Computed values

Formula & Symmetry & Case & Functional & Remark & Result \\
\hline
free pair of neutral chromium and krypton atoms & - & lowest electronic state found, unrestricted calculation & scalar-relativistic r2SCAN & - & ⟨S²⟩ at 0.6 Å 2.02; ⟨S²⟩ at 0.7 Å 2.01; ⟨S²⟩ at 0.8 Å 0.00; ⟨S²⟩ at 0.9 Å 2.01; ⟨S²⟩ at 1 Å 2.05; ⟨S²⟩ at 1.1 Å 6.02 \\
AlN & - & P atom occupying an Al lattice site, charge -3, spin 1/2, about C1 symmetry, nucleus: Al with 4 N at 1.85 to 1.90 Å, 4.67 Å from the atom with the most spin & DD-PBE0 on HSE06 geometries & this charge is never the stable one; the isotropic part lacks core polarization & ²⁷Al Fermi contact coupling A_iso 12.2 MHz; axial part b of the aluminum-27 hyperfine interaction (A∥ = A_iso + 2b) 1.15 MHz \\
amorphous phase of In-Ga-Zn-O with 1:2:1 cation stoichiometry & - & O atom (neighbours Ga at 1.89 Å (which has 4 O), Ga at 1.91 Å (5 O), Zn at 2.14 Å (4 O), In at 2.29 Å (6 O)), defect-free, melt-quenched sample 3, broadened by 1 eV, energy scale aligned to the experimental peak of ZnO & r2SCAN with a full core hole & not checked against measurements; a learned potential made the glass & maximum cross-section σ_max of the 1st of 4 O K-edge absorption peaks 1.43 Mb; σ_abs at O K-edge peak 2 of 4 0.80 Mb; oxygen K-edge X-ray absorption cross section at peak 3 of 4 0.62 Mb; photoabsorption cross-section σ at O K-edge peak 4 of 4 0.40 Mb \\
ZrSi & Cmcm & Zr lattice sites left vacant at random, 6.2 defects per 100 lattice sites, i.e. 12% of the Zr sublattice & DFT-PBEsol & - & minimum interatomic distance r_min for Zr-Zr pairs 3.27 Å; minimum interatomic distance r_min for Zr-Si pairs 2.67 Å; minimum interatomic distance r_min for Si-Si pairs 2.35 Å \\
β-Ga2O3 & C2/m & P on O's site, charge 0, spin 1/2, on the O site with 3 Ga at a mean 1.91 Å, about Cs symmetry, nucleus: Ga with 3 O at 1.83 to 1.84 Å and 1 P at 2.20 Å, 2.2 Å from the atom with the most spin & DFT-HSE06 & this charge is never the stable one & CQ(⁶⁹Ga) 6.78 MHz; quadrupolar asymmetry parameter ηQ 0.17; spin density integrated over the atom's Voronoi cell 0.011 electrons; spin-up minus spin-down s occupation in the atom's PAW sphere -0.003 electrons; p-orbital spin population in the atom's PAW sphere -0.002 electrons; atomic d spin population ρd (PAW sphere) 0.005 electrons \\
H-covered Si(001)-(2×1) with rebonded SB step edges, apart from the reacting sites & - & reaction SiH3* + H* → SiH2* + H2(g) (elimination from an adsorbed fragment; the group's H leaves with the other site's H) at two neighbouring rebonded atoms at a step's foot (Si-SiH3 and Si-H), in-plane supercell area 4.73 nm² & transition-state theory on r2SCAN+rVV10 & not checked against measurements & log10 of k in 1/s for the activated step at a temperature of 400 °C -9.3; log10 of k in 1/s for the activated step at a temperature of 600 °C -4.2; log10 of k in 1/s for the activated step at a temperature of 800 °C -1.1; log10 of k in 1/s for the activated step at a temperature of 1000 °C 1.1 \\
hydroxylated (101) face of α-cristobalite (SiO2) bearing 4.9 Q³ silanols per nm² & - & etch step (*O)3HfF + HCl(g) → (*O)2HfClF···*OH (HCl adding across the Hf-O back bond; Hf in place of the reacting Si atom), A_cell = 1.63 nm² & r2SCAN+rVV10 & this method missed its lab check on barriers; a lower adsorbed state, with the proton already passed, may exist & forward barrier from the adsorbed state 0.23 eV \\
model native oxide of W: a-WO3, 4.1 OH nm⁻² & - & inhibitor layer of ethanol (bound by EtOH + OH* → C2H5O* + H2O), in-plane cell area 1.46 nm² & rev-vdW-DF2//r2SCAN+rVV10 & r2SCAN+rVV10 missed its lab check on layers' densities and losses; another form might fill its gaps; one patch of a glass that a learned potential made; this layer may not form & saturation uptake per unit area, until sites run out or further molecules gain over 0.5 eV less than the first 3.4 molecules per nm² \\